{"formula": "β-silicon nitride", "sg": "No. 176", "case": "aluminum atom occupying a silicon lattice site next to a carbon atom occupying a silicon lattice site (AlSi–CSi), charge 0, spin 1/2, about C1 symmetry, nucleus: Si with 4 N at 1.72 to 1.74 Å, 1.72 Å from the atom with the most spin, the lower in isotropic coupling's size of 2 such", "xc": "PBEsol on HSE06 geometries", "remark": "the isotropic part lacks core polarization", "²⁹Si a_iso [MHz]": 22.6, "²⁹Si anisotropic hyperfine parameter b (with A∥ = a + 2b) [MHz]": -0.86}
{"formula": "α-cristobalite SiO2(101) surface with 4.9 single silanol groups per nm²", "case": "C atom (in C10H18HfNO; bonded to 3 H and N; one of 2 alike) of the adsorbed product of the step O-Hf(C5H5)(NMe2)2* + iPrOH → O-Hf(C5H5)(NMe2)(OiPr)* + HNMe2 (earlier: HfCp(NMe2)3 binds at O-H and loses NMe2 as HNMe2), adsorption density 0.61 nm⁻²", "xc": "r2SCAN ΔSCF on r2SCAN+rVV10 geometries", "remark": "its lab check passed, but had no case like this; the product may have lower forms", "C 1s core ionization energy (relative to the vacuum level of the surface with no adsorbate, calibrated using one experimental peak) [eV]": 290.87}
{"formula": "gas-phase dissociative ionization e⁻ + SnMeI2 → SnMeI⁺ + I + 2 e⁻", "xc": "r2SCAN-D4//ωB97X-D3(BJ)", "remark": "not checked against measurements", "reaction threshold energy from thermochemistry at 0 K [eV]": 9.70}
{"formula": "gaseous Nb(OMe)", "case": "name: methoxoniobium", "xc": "ωB97M-V//ωB97X-D3(BJ)", "Nb 5s character of the excess-electron orbital in the relaxed anion [%]": 87, "weight of the relaxed anion's excess-electron orbital outside the span of the occupied free-atom shells [%]": 9, "root-mean-square radius of the excess electron's orbital at the optimized anion geometry [Å]": 2.8}
{"formula": "P solute at the fcc Rh Σ3 (111)[1-10] STGB (coherent twin)", "case": "substitutional (Rh replaced), solute loading 1.33 atoms per nm²", "xc": "r2SCAN meta-GGA", "minimum P-Rh distance [Å]": 2.49, "Bader-analysis charge state of the phosphorus solute (negative = electrons gained) [e]": -0.09, "expansion normal to the boundary relative to the clean boundary [Å]": -0.01}
{"formula": "the reaction MoCl2* + H* → MoCl* + HCl* on Si-terminated Mo3Si(110)", "xc": "r2SCAN+rVV10//rev-vdW-DF2", "remark": "the same calculation in rev-vdW-DF2 missed its lab check", "activation energy relative to the separately adsorbed reactants [eV]": 1.18}
{"formula": "wurtzite-phase ZnO(0001) ALD starting surface with 5.6 bridging hydroxyls (OH) per nm²", "case": "reaction O-H* + Sn(OMe)4 → O-Sn(OMe)3* + MeOH (first ligand exchange), 1.08 nm² slab cell", "xc": "RPBE//r2SCAN+rVV10", "remark": "r2SCAN+rVV10 missed its lab check on barriers; the polar slab has an unscreened field", "ETS − E(separated reactants) [eV]": -0.79, "reverse barrier from the adsorbed products [eV]": 0.12}
{"formula": "Ir(111)-(2×2) with 0.25 ML of O in fcc sites", "case": "surface O atom (bonded to H and 2 Ir; donating an H bond to O; 0.4 Å above the adsorbate-free surface's top heavy atom) beside reacted CF3COOH (split into C2F3O2 (on Ir) and H (on O)), adsorption density 0.98 nm⁻²", "xc": "PBEsol ΔSCF on r2SCAN+rVV10 geometries", "remark": "its lab check passed, but had no case like this; other products may be lower", "Fermi-referenced O 1s XPS binding energy calibrated to a single measured peak [eV]": 530.79}
{"formula": "surface reaction TiI4(ads) + H(ads) → TiI3(ads) + HI(ads) on Si-terminated TiSi(210) (lattice parameters b < c < a)", "xc": "r2SCAN+rVV10//rev-vdW-DF2", "remark": "this method puts whole depositions too far uphill", "reaction energy for separately adsorbed reactants and products [eV]": 0.94}
{"formula": "PhSH adsorbed on bare Mo(110)", "case": "coverage 0.89 per nm², reacted: split into C6H5S (on Mo) and H (on Mo), 1 S-H bond opened", "xc": "rev-vdW-DF2", "remark": "the same calculation in r2SCAN+rVV10 missed its lab check; other products may be lower", "E_ads for reactive adsorption from the gas phase (negative if exothermic) [eV]": -5.19}
{"formula": "clean (111) facet of Cu2O", "case": "ordered monolayer of the carboxylic acid C11H5F17O2 (R-COOH → RCOO* + H*, R = 1H,1H,2H,2H-perfluorodecyl, H* on a surface anion), surface density 2.15 molecules per nm², 2 in each cell", "xc": "r2SCAN+rVV10 on rev-vdW-DF2 geometries", "remark": "this kind of calculation missed its lab check; such changes were mostly too negative; a non-stoichiometric surface may be more stable; protons moved, so the layer isn't quite the equation's product; includes a rearrangement of the surface", "surface-dipole contribution to the work function change on coating (vacuum-level step, no band bending) [eV]": 0.01}
{"formula": "Mg on Ti's site in amorphous Ti42Si8N50", "case": "mean over sites", "xc": "PBEsol on r2SCAN geometries", "remark": "not checked against measurements; a learned potential made the glass", "substitutional formation energy referenced to bulk Mg and bulk Ti [eV]": 1.38}
{"formula": "Ru/o-ZrO2/Ru stack in short circuit ((001)-oriented Pca2_1 film, (0001)-oriented metal)", "case": "single-domain film of 8 cation planes, atomically sharp contacts to hcp ruthenium strained to match it, polarization with respect to the cubic fluorite phase", "xc": "RPBE on r2SCAN+rVV10 geometries", "remark": "not checked against measurements; the electrode is strained by up to 5.5%", "out-of-plane electric field Ez inside the film (negative if antiparallel to P) [MV/cm]": 1.0}
{"formula": "H-decorated N dangling bond at an Si–N–Si site close to the Si3N4-on-Si(001) interface", "case": "0.4 Å deep in a-Si3N4, measured from interface 1", "xc": "HSE06 hybrid DFT", "remark": "one site in one model; the defect moves or rebonds away from this site; a lower structure may be missing; not checked against measurements", "defect passivation energy with chemical potentials set by H2 molecules (Fermi energy at Si midgap, negative if exothermic) [eV]": -1.05}
{"formula": "a-Ta2O5 (4.7 OH/nm²)", "case": "reaction C3H9Si* + H2O → C3H10OSi + H* at a full inhibitor layer of (dimethylamino)trimethylsilane (bound by SiMe3(NMe2) + H* → SiC3H9* + C2H7N; 3.9 per nm²), lateral cell area: 1.27 nm²", "xc": "r2SCAN+rVV10", "remark": "this method missed its lab check on layers' densities and losses; one patch of a glass that a learned potential made; the slab has a lower form", "adsorbed-product state energy with respect to the isolated reactants [eV]": -0.29, "reaction energy including product desorption, relative to the separated reactants [eV]": 0.67, "ΔE_des (gaseous product) [eV]": 0.96}
{"formula": "gaseous CoCl3", "case": "name: cobalt trichloride", "xc": "B2GP-PLYP-D3(BJ)//ωB97X-D3(BJ)", "remark": "not checked against measurements; not a one-electron transition, so may not be a spectrum's first strong band", "vertical photodetachment energy of the anion [eV]": 4.96}